DFT results

Hf9W4Co [P63/mmc] by r2SCAN => shear modulus μ 61 GPa, elastic modulus (E) 161 GPa